Simulation summary

formula  system  functional  remark  two-surface average ionization energy (IE) [eV]  mean electron affinity of the two faces [eV]  calculated bandgap (counting any surface states) [eV]
isolated slab with 2 metal-atom layers built from bulk P21/c HfO2 in the (010) orientation  bare surfaces  HSE06 on r2SCAN+rVV10 geometries  not checked against measurements; it may have no barrier to the lower form; only metastable; the k-mesh can miss a band edge  8.27  3.41  4.86
isolated slab with 6 metal-atom layers built from bulk P21/c Hf0.5Zr0.5O2 in the (010) orientation  2 HCl adsorbed on each side of the slab per 27 Å² cell, alternating Hf and Zr cation planes  one-shot HSE06 on r2SCAN+rVV10 orbitals and geometries  not checked against measurements; sensitive to the arrangement of H; the k-mesh can miss a band edge  8.54  3.75  4.79